Simulation summary

formula  system  functional  remark  result
H3O⁺-assisted hydrolysis of Si(OSiH3)F2–OSiH3 (a cluster mimicking SiO2) at the Si–O bond in water  explicit solvation by 6 further H2O, 1 mol dm⁻³ etchant, by an associative mechanism  r2SCAN-D4/SMD//B3LYP-D4  this method missed its lab check; probably too high, as the hydronium must stay beside the bond  free energy of the pre-reaction complex with respect to the isolated reactants at 25 °C 29.6 kJ/mol; ΔG‡(TS1) vs. separated reactants (Si–O formation, 25 °C) 56.1 kJ/mol; free energy of intermediate 1 (adduct) at 25 °C with respect to the separated reactants 39.0 kJ/mol; relative Gibbs energy of TS2 (hydrogen transfer, 25 °C, separated reactants as zero) 37.9 kJ/mol; free energy of intermediate 2 (an adduct) with respect to the isolated reactants at 25 °C 37.9 kJ/mol; free energy of the third activated complex (H transfer) relative to the sum of the individual reactant free energies at 25 °C 47.3 kJ/mol
aqueous cleavage of the Si-P bond of SiH2(OH)-PH2 (a cluster model of phosphorus-doped silicon) by OH⁻ with N(CH3)4⁺  reactants plus 3 explicit H2O, preformed etchant complex conc. 1 M, associative mechanism  LC-ωPBE-D3(BJ)/SMD//B3LYP-D4  this method missed its lab check  free energy of the pre-reaction complex with respect to the isolated reactants at 25 °C -16.7 kJ/mol; Gibbs energy of activation for TS1 measured from the separated reactants (Si-O formation and H transfer, 25 °C) 38.7 kJ/mol; free energy of intermediate 1 (adduct) at 25 °C with respect to the separated reactants 2.3 kJ/mol; ΔG of the second intermediate vs. separated reactants (bond broken, new group bound to the center, 25 °C) -21.2 kJ/mol; free energy of the third activated complex (H transfer) relative to the sum of the individual reactant free energies at 25 °C -16.4 kJ/mol; Gibbs free energy change from the separated reactants to the product complex at 25 °C -75.2 kJ/mol
neutral Si–O bond hydrolysis in SiF3–OSi(OH)3 (SiO2 cluster model) in water  associative mechanism, in pure water, 2 extra water molecules treated explicitly  ωB97M-V/SMD//B3LYP-D4  this method missed its lab check  free energy of the pre-reaction complex with respect to the isolated reactants at 25 °C 10.2 kJ/mol; ΔG‡(TS1) vs. separated reactants (Si–O formation, 25 °C) 20.7 kJ/mol; free energy of intermediate 1 (adduct) at 25 °C with respect to the separated reactants 3.6 kJ/mol; relative Gibbs energy of TS2 (hydrogen transfer, 25 °C, separated reactants as zero) 10.7 kJ/mol; free energy of intermediate 2 (an adduct) with respect to the isolated reactants at 25 °C 10.3 kJ/mol; free energy of the third activated complex (H transfer) relative to the sum of the individual reactant free energies at 25 °C 27.6 kJ/mol
F⁻ attack on a TaO(OH)2-OTaO(OH)2 cluster representing Ta2O5 with Ta–O bond rupture in aqueous medium  extra explicit waters: 6, etchant: 1 M, path: new group binds to the metal first  ωB97M-V/C-PCM//B3LYP-D4  this method missed its lab check; includes the metal's uptake of water; the metal may hold too few waters; forms with a further bridge, which can be much lower, were left out  free energy of the pre-reaction complex with respect to the isolated reactants at 25 °C -158.5 kJ/mol; ΔG‡(TS1) vs. separated reactants (Ta–F formation, 25 °C) -138.7 kJ/mol; ΔG(INT1) at 25 °C relative to separated reactants (scissile bond intact, incoming non-water ligand coordinated to the metal) -196.5 kJ/mol; relative Gibbs energy of TS2 (hydrogen transfer, 25 °C, separated reactants as zero) -150.4 kJ/mol; Gibbs free energy of the second intermediate (bond intact, new non-water ligand on the metal) relative to the separated reactants at 25 °C -174.0 kJ/mol; ΔG(separated reactants → Ta-O cleavage TS3) at 25 °C -129.2 kJ/mol
the aqueous cleavage of the Si-N bond of Si(OH)3-NHSi(OH)3 (a cluster model of silicon nitride) by OH⁻ with N(CH3)4⁺  3 further explicit waters, etchant at 1 mol/L, its parts already together, associative path  r2SCAN-D4/SMD//B3LYP-D4  this method missed its lab check  free energy of the pre-reaction complex with respect to the isolated reactants at 25 °C -34.9 kJ/mol; Gibbs energy of activation for TS1 measured from the separated reactants (Si-O formation and H transfer, 25 °C) 9.5 kJ/mol; free energy of intermediate 1 (adduct) at 25 °C with respect to the separated reactants 0.3 kJ/mol; relative Gibbs energy of TS2 (hydrogen transfer, 25 °C, separated reactants as zero) 13.5 kJ/mol; free energy of intermediate 2 (an adduct) with respect to the isolated reactants at 25 °C -29.3 kJ/mol; ΔG(separated reactants → Si-N cleavage TS3) at 25 °C -23.0 kJ/mol
wet-chemical oxidation of the Si-Ge bond of the SiGe model cluster Si(OH)3-GeH3 by AcOOH with HF in water  stepwise oxidation by 1 molar preassociated etchant with 3 added explicit waters  ωB97M-V/SMD//B3LYP-D4  this method missed its lab check  free energy of the pre-reaction complex with respect to the isolated reactants at 25 °C 15.6 kJ/mol; Gibbs energy of activation for TS1 measured from the separated reactants (Si-O formation and H transfer, 25 °C) 68.8 kJ/mol; G(adduct intermediate) − G(separated reactants) at 25 °C 60.5 kJ/mol; TS2 free energy at 25 °C referenced to infinitely separated reactants (Ge-O bond making, Si-Ge and O-O bond breaking) 85.5 kJ/mol; Gibbs free energy change from the separated reactants to the product complex at 25 °C -479.6 kJ/mol
Al–N bond cleavage in AlF2(H2O)-NHAl(OH)2(H2O) (a cluster model of AlN) by HCl in aqueous solution  microsolvated by 3 additional H2O, c(preassociated etchant) = 1 mol/L, entering ligand first adds to the metal center  ωB97M-V/C-PCM//B3LYP-D4  this method missed its lab check; includes the metal's uptake of water; the metal may hold too few waters; forms with a further bridge, which can be much lower, were left out  free energy of the pre-reaction complex with respect to the isolated reactants at 25 °C -56.0 kJ/mol; Gibbs energy of activation for TS1 measured from the separated reactants (Al-Cl formation and H transfer, 25 °C) -19.1 kJ/mol; ΔG(separated reactants → intermediate) at 25 °C, with the bond still intact and a new ligand other than water on the metal -40.6 kJ/mol; ΔG(isolated reactants → transition state 2) for cleavage of the Al–N bond at 25 °C 13.1 kJ/mol; Gibbs free energy change from the separated reactants to the product complex at 25 °C -96.4 kJ/mol
aqueous Si–H hydrolysis on silicon with NH3 as promoter (cluster model: Si(SiH3)(OH)2-H)  explicit solvation by 3 further H2O, 1 mol dm⁻³ etchant, by an associative mechanism  ωB97M-V/SMD//B3LYP-D4  this method missed its lab check  free energy of the pre-reaction complex with respect to the isolated reactants at 25 °C 16.6 kJ/mol; Gibbs energy of activation for TS1 measured from the separated reactants (Si-O formation and H transfer, 25 °C) 48.7 kJ/mol; G(adduct intermediate) − G(separated reactants) at 25 °C 41.3 kJ/mol; G_rel of the second TS (Si–H bond rupture with H transfer, 25 °C, zero at the isolated reactants) 69.2 kJ/mol; Gibbs free energy change from the separated reactants to the product complex at 25 °C -70.7 kJ/mol
aqueous Al-N scission with OH⁻ as the etching species (Al(OH)2(H2O)-NH2 cluster for AlN)  3 extra explicit H2O, [etchant] = 1 M, hydrolysis pathway  DLPNO-CCSD(T)/CBS//B3LYP-D4 plus ωB97M-V/SMD solvation  this method missed its lab check; includes the metal's uptake of water; the metal may hold too few waters  free energy of the pre-reaction complex with respect to the isolated reactants at 25 °C -15.2 kJ/mol; ΔG(separated reactants → TS) at 25 °C for Al–N rupture -13.7 kJ/mol; Gibbs free energy change from the separated reactants to the product complex at 25 °C -28.9 kJ/mol
the aqueous cleavage of the Si-Si bond of Si(SiH3)3-SiH3 (a cluster model of silicon) by HF2⁻ with NH4⁺  3 further explicit waters, etchant at 1 mol/L, its parts already together, direct path with no adduct  PBE0-D3(BJ)/SMD//B3LYP-D4  this method missed its lab check  free energy of the pre-reaction complex with respect to the isolated reactants at 25 °C 31.2 kJ/mol; free-energy level of the transition state relative to the separated reactants, Si-F bond making with Si-Si scission and H transfer, 25 °C 145.7 kJ/mol; Gibbs free energy change from the separated reactants to the product complex at 25 °C 6.5 kJ/mol
neutral Ge–Si bond hydrolysis in Ge(SiH3)(OH)2–SiH3 (SiGe cluster model) in water  no added explicit waters, c(etchant) = 1 mol dm⁻³, adduct-free direct pathway  ωB97M-V/C-PCM//B3LYP-D4  this method missed its lab check  free energy of the pre-reaction complex with respect to the isolated reactants at 25 °C 9.6 kJ/mol; ΔG(separated reactants → TS, 25 °C) for concerted Ge–O formation, Ge–Si cleavage and H transfer 183.7 kJ/mol; Gibbs free energy change from the separated reactants to the product complex at 25 °C -17.0 kJ/mol
aqueous-phase oxidation of the Si-Si bond of Si(OH)3-Si(OH)3 (Si cluster model) by H2O2  3 more waters included explicitly, 1 mol dm⁻³ etchant, oxidation proceeds stepwise  LC-ωPBE-D3(BJ)/SMD//B3LYP-D4  this method missed its lab check  free energy of the pre-reaction complex with respect to the isolated reactants at 25 °C 16.6 kJ/mol; G(adduct intermediate) − G(separated reactants) at 25 °C 78.9 kJ/mol; ΔG(TS2) vs. separated reactants (Si–O forming, Si–Si and O–O breaking, 2 H transfers, 25 °C) 108.6 kJ/mol; Gibbs free energy change from the separated reactants to the product complex at 25 °C -573.0 kJ/mol
the aqueous cleavage of the Si-Ge bond of SiH2(GeH3)-GeH3 (a cluster model of SiGe) by HF2⁻  2 further explicit waters, etchant at 1 mol/L, associative path  r2SCAN-D4/SMD//B3LYP-D4  this method missed its lab check  free energy of the pre-reaction complex with respect to the isolated reactants at 25 °C 27.7 kJ/mol; ΔG‡(TS1) vs. separated reactants (Si–F formation, 25 °C) 58.1 kJ/mol; free energy of intermediate 1 (adduct) at 25 °C with respect to the separated reactants 56.0 kJ/mol; ΔG of the second intermediate vs. separated reactants (bond broken, new group bound to the center, 25 °C) 79.8 kJ/mol; ΔG‡(TS3) relative to separated reactants (Si–F formation + 2 H transfers, 25 °C) 81.6 kJ/mol; Gibbs free energy change from the separated reactants to the product complex at 25 °C -42.2 kJ/mol
aqueous cleavage of the Hf-O bond of Hf(OH)3-OZr(OH)3 (a cluster model of doped or mixed HfO2) by F⁻  extra explicit waters: 3, etchant: 1 M, path: new group binds to the metal first  ωB97M-V/SMD//B3LYP-D4  this method missed its lab check; includes the metal's uptake of water; the metal may hold too few waters; forms with a further bridge, which can be much lower, were left out  free energy of the pre-reaction complex with respect to the isolated reactants at 25 °C -59.3 kJ/mol; ΔG‡(TS1) vs. separated reactants (Hf–F formation, 25 °C) -39.0 kJ/mol; ΔG(separated reactants → intermediate) at 25 °C, with the bond still intact and a new ligand other than water on the metal -121.8 kJ/mol; ΔG(isolated reactants → transition state 2) for cleavage of the Hf–O bond at 25 °C -65.1 kJ/mol
aqueous oxidation of the Si-Si bond of Si(OH)3-SiH2BH3⁻ (a cluster model of boron-doped silicon) by peracetic acid  3 more waters included explicitly, 1 mol dm⁻³ etchant, oxidation proceeds stepwise  LC-ωPBE-D3(BJ)/SMD//B3LYP-D4  this method missed its lab check  free energy of the pre-reaction complex with respect to the isolated reactants at 25 °C 16.3 kJ/mol; ΔG‡(TS1) vs. separated reactants (Si–O formation, 25 °C) 93.9 kJ/mol; free energy of intermediate 1 (adduct) at 25 °C with respect to the separated reactants 92.7 kJ/mol; free energy of intermediate 2 (an adduct) with respect to the isolated reactants at 25 °C 66.2 kJ/mol; Gibbs energy of the third transition state relative to the separated reactants (Si-O forms, Si-Si breaks, O-O breaks and 2 H transfers, 25 °C) 98.8 kJ/mol; Gibbs free energy change from the separated reactants to the product complex at 25 °C -533.0 kJ/mol
hydrolysis of the Si–Si bond in the SiGe cluster model Si(OH)3-Si(GeH3)3 in aqueous solution  neat H₂O, direct path not via an adduct, 3 added explicit H₂O  LC-ωPBE-D3(BJ)/SMD//B3LYP-D4  this method missed its lab check  free energy of the pre-reaction complex with respect to the isolated reactants at 25 °C 5.1 kJ/mol; Gibbs free energy of TS1 (Si–O formation, Si–Si cleavage and H transfer) relative to the separated reactants at 25 °C 96.8 kJ/mol; ΔG(separated reactants → intermediate) at 25 °C, with the bond cleaved and a new substituent on the central atom 64.5 kJ/mol; relative Gibbs energy of TS2 (hydrogen transfer, 25 °C, separated reactants as zero) 64.2 kJ/mol; Gibbs free energy change from the separated reactants to the product complex at 25 °C -69.9 kJ/mol
aqueous-phase hydrolysis of the Si–O linkage in Si(CH3)(OH)2-OH, a cluster mimicking a low-dielectric-constant organosilicate, with the assistance of H3PO4  explicit solvation by 3 further H2O, 1 mol dm⁻³ etchant, by an associative mechanism  PBE0-D3(BJ)/SMD//B3LYP-D4  this method missed its lab check  free energy of the pre-reaction complex with respect to the isolated reactants at 25 °C 11.9 kJ/mol; G(adduct intermediate) − G(separated reactants) at 25 °C 79.1 kJ/mol; ΔG_TS2 (Si-O breaking + 2 H transfers, T = 25 °C, relative to the free reactants) 78.9 kJ/mol; Gibbs free energy change from the separated reactants to the product complex at 25 °C 12.2 kJ/mol
cleavage of the Ge-Ge linkage in the Ge cluster model Ge(GeH3)2(OH)-GeH3 by aqueous HF together with H3O⁺  reactants plus 3 explicit H2O, preformed etchant complex conc. 1 M, associative mechanism  r2SCAN-D4/SMD//B3LYP-D4  this method missed its lab check  free energy of the pre-reaction complex with respect to the isolated reactants at 25 °C 9.6 kJ/mol; free energy of intermediate 1 (adduct) at 25 °C with respect to the separated reactants 12.0 kJ/mol; ΔG‡ of TS2 (Ge–Ge scission, 25 °C) measured from the separated reactants 150.4 kJ/mol; ΔG of the second intermediate vs. separated reactants (bond broken, new group bound to the center, 25 °C) 135.5 kJ/mol; Gibbs free energy of TS3 (2 H transfers) relative to the separated reactants at 25 °C 135.4 kJ/mol; Gibbs free energy change from the separated reactants to the product complex at 25 °C 5.6 kJ/mol
the aqueous cleavage of the Si-H bond of Si(SiH3)F2-H (a cluster model of silicon) by water (helped by NH3)  3 further explicit waters, etchant at 1 mol/L, associative path  PBE0-D3(BJ)/SMD//B3LYP-D4  this method missed its lab check  free energy of the pre-reaction complex with respect to the isolated reactants at 25 °C 25.9 kJ/mol; Gibbs free energy of the first transition state (Si-O bond formation and 2 H transfers) relative to the separated reactants at 25 °C 20.7 kJ/mol; G(adduct intermediate) − G(separated reactants) at 25 °C -20.6 kJ/mol; G_rel of the second TS (Si–H bond rupture with H transfer, 25 °C, zero at the isolated reactants) 29.6 kJ/mol; Gibbs free energy change from the separated reactants to the product complex at 25 °C -93.3 kJ/mol
the aqueous cleavage of the Si-Ge bond of Si(GeH3)(SiH3)(OH)-GeH3 (a cluster model of SiGe) by HF  3 further explicit waters, etchant at 1 mol/L, associative path  r2SCAN-D4/SMD//B3LYP-D4  this method missed its lab check  free energy of the pre-reaction complex with respect to the isolated reactants at 25 °C 15.6 kJ/mol; free energy of intermediate 1 (adduct) at 25 °C with respect to the separated reactants 50.5 kJ/mol; ΔG(isolated reactants → transition state 2) for cleavage of the Si–Ge bond at 25 °C 72.6 kJ/mol; ΔG of the second intermediate vs. separated reactants (bond broken, new group bound to the center, 25 °C) 52.8 kJ/mol; Gibbs free energy of TS3 (2 H transfers) relative to the separated reactants at 25 °C 47.8 kJ/mol; Gibbs free energy change from the separated reactants to the product complex at 25 °C -62.4 kJ/mol
oxidation by aqueous H2O2 of the Si–Si bond in silicon modeled as a Si(SiH3)F2–SiH3 cluster  2 more waters included explicitly, 1 mol dm⁻³ etchant, oxidation proceeds stepwise  LC-ωPBE-D3(BJ)/SMD//B3LYP-D4  this method missed its lab check  free energy of the pre-reaction complex with respect to the isolated reactants at 25 °C 19.8 kJ/mol; G(adduct intermediate) − G(separated reactants) at 25 °C 43.9 kJ/mol; ΔG(TS2) vs. separated reactants (Si–O forming, Si–Si and O–O breaking, 2 H transfers, 25 °C) 76.2 kJ/mol; Gibbs free energy change from the separated reactants to the product complex at 25 °C -517.1 kJ/mol
aqueous HF-assisted peracetic acid oxidation of the Si-H bond of SiH2(GeH3)-H, a cluster model for SiGe  stepwise oxidation by 1 molar preassociated etchant with 3 added explicit waters  LC-ωPBE-D3(BJ)/SMD//B3LYP-D4  this method missed its lab check  free energy of the pre-reaction complex with respect to the isolated reactants at 25 °C 23.2 kJ/mol; G(adduct intermediate) − G(separated reactants) at 25 °C 103.6 kJ/mol; TS2 free energy at 25 °C referenced to infinitely separated reactants (H-O bond making, Si-H and O-O bond breaking) 158.2 kJ/mol; Gibbs free energy change from the separated reactants to the product complex at 25 °C -400.1 kJ/mol
aqueous cleavage of the Si-H bond in Si(SiH3)F2-H (Si cluster model) by HF with H3O⁺  reactants plus 3 explicit H2O, preformed etchant complex conc. 1 M, associative mechanism  r2SCAN-D4/SMD//B3LYP-D4  this method missed its lab check  free energy of the pre-reaction complex with respect to the isolated reactants at 25 °C 32.0 kJ/mol; G(adduct intermediate) − G(separated reactants) at 25 °C 41.2 kJ/mol; G_rel of the second TS (Si–H bond rupture with H transfer, 25 °C, zero at the isolated reactants) 49.6 kJ/mol; Gibbs free energy change from the separated reactants to the product complex at 25 °C -78.0 kJ/mol
Zn–S bond cleavage in Zn(OH)(H2O)2-SH (a cluster model of ZnS) by HF in aqueous solution  extra explicit waters: 3, etchant: 1 M, path: new group binds to the metal first  ωB97M-V/SMD//B3LYP-D4  this method missed its lab check; includes the metal's uptake of water; the metal may hold too few waters  free energy of the pre-reaction complex with respect to the isolated reactants at 25 °C -34.2 kJ/mol; ΔG‡(TS1) vs. separated reactants (Zn–F formation, 25 °C) -13.0 kJ/mol; ΔG(separated reactants → intermediate) at 25 °C, with the bond still intact and a new ligand other than water on the metal -40.6 kJ/mol; ΔG(isolated reactants → transition state 2) for cleavage of the Zn–S bond at 25 °C 25.7 kJ/mol; Gibbs free energy change from the separated reactants to the product complex at 25 °C 7.6 kJ/mol
the aqueous cleavage of the Si-O bond of Si(OH)2-O in the ring Si(OH)2O(SiH2O)4 (a cluster model of SiO2) by water (helped by NH3)  3 further explicit waters, etchant at 1 mol/L, associative path  PBE0-D3(BJ)/SMD//B3LYP-D4  this method missed its lab check  free energy of the pre-reaction complex with respect to the isolated reactants at 25 °C -4.1 kJ/mol; Gibbs energy of activation for TS1 measured from the separated reactants (Si-O formation and H transfer, 25 °C) 43.0 kJ/mol; G(adduct intermediate) − G(separated reactants) at 25 °C 35.9 kJ/mol; ΔG(isolated reactants → transition state 2) for cleavage of the Si–O bond at 25 °C 56.8 kJ/mol; Gibbs free energy change from the separated reactants to the product complex at 25 °C 7.1 kJ/mol
HF2⁻-induced Ge–Ge cleavage of Ge(GeH3)(OH)2-GeH3 in water (cluster model for Ge)  explicit solvation by 3 further H2O, 1 mol dm⁻³ etchant, by an associative mechanism  r2SCAN-D4/SMD//B3LYP-D4  this method missed its lab check  free energy of the pre-reaction complex with respect to the isolated reactants at 25 °C 10.2 kJ/mol; free energy of intermediate 1 (adduct) at 25 °C with respect to the separated reactants 30.4 kJ/mol; ΔG‡ of TS2 (Ge–Ge scission, 25 °C) measured from the separated reactants 102.3 kJ/mol; ΔG of the second intermediate vs. separated reactants (bond broken, new group bound to the center, 25 °C) 94.8 kJ/mol; free energy of the third activated complex (H transfer) relative to the sum of the individual reactant free energies at 25 °C 92.6 kJ/mol
H3O⁺-assisted hydrolysis of ScF2(H2O)–NHSc(OH)2(H2O) (a cluster mimicking ScN) at the Sc–N bond in water  3 extra explicit H2O, [etchant] = 1 M, hydrolysis pathway  ωB97M-V/SMD//B3LYP-D4  this method missed its lab check; includes the metal's uptake of water; the metal may hold too few waters; forms with a further bridge, which can be much lower, were left out  free energy of the pre-reaction complex with respect to the isolated reactants at 25 °C -136.8 kJ/mol; ΔG(TS) relative to separated reactants (Sc–N bond breaking, H transfer, 25 °C) -76.4 kJ/mol; Gibbs free energy change from the separated reactants to the product complex at 25 °C -177.9 kJ/mol
aqueous cleavage of the Si-O bond of SiF3-OAl(OH)3⁻ (a cluster model of a silicate of Al) by water (helped by H3PO4)  explicit solvation by 3 further H2O, 1 mol dm⁻³ etchant, by an associative mechanism  r2SCAN-D4/SMD//B3LYP-D4  this method missed its lab check; includes the metal's uptake of water; the metal may hold too few waters; forms with a further bridge, which can be much lower, were left out  free energy of the pre-reaction complex with respect to the isolated reactants at 25 °C -12.4 kJ/mol; Gibbs energy of activation for TS1 measured from the separated reactants (Si-O formation and H transfer, 25 °C) 14.8 kJ/mol; free energy of intermediate 1 (adduct) at 25 °C with respect to the separated reactants -11.2 kJ/mol; relative Gibbs energy of TS2 (2 H transfers, 25 °C, separated reactants = 0) -9.5 kJ/mol; free energy of intermediate 2 (an adduct) with respect to the isolated reactants at 25 °C -16.0 kJ/mol; ΔG(TS3, Si–O formation) vs. separated reactants at 25 °C 15.4 kJ/mol
the aqueous cleavage of the Si-H bond of SiH3-H by acid hydrolysis with H3O⁺  3 further explicit waters, etchant at 1 mol/L, direct path with no adduct  PBE0-D3(BJ)/SMD//B3LYP-D4  this method missed its lab check; probably too high, as the hydronium must stay beside the bond  free energy of the pre-reaction complex with respect to the isolated reactants at 25 °C 27.6 kJ/mol; G(TS) − ΣG(isolated reactants) at 25 °C for Si–O formation and Si–H scission with transfer of 3 H 124.2 kJ/mol; Gibbs free energy change from the separated reactants to the product complex at 25 °C -10.4 kJ/mol
the aqueous oxidation of the Ge-Si bond of GeH(SiH3)(OH)-SiH3 (a cluster model of SiGe) by H2O2 with HF  3 further explicit waters, etchant at 1 mol/L, its parts already together, multistep oxidation  LC-ωPBE-D3(BJ)/SMD//B3LYP-D4  this method missed its lab check  free energy of the pre-reaction complex with respect to the isolated reactants at 25 °C 17.5 kJ/mol; Gibbs free energy of the first transition state (Si-F bond formation and 2 H transfers) relative to the separated reactants at 25 °C 68.0 kJ/mol; G_rel (intermediate, scissile bond intact, 25 °C, zero at separated reactants) 36.9 kJ/mol; Gibbs energy of the second transition state relative to the separated reactants (Ge-O forms, Si-O forms, Ge-Si breaks, O-O breaks and 2 H transfers, 25 °C) 118.8 kJ/mol; Gibbs free energy change from the separated reactants to the product complex at 25 °C -434.3 kJ/mol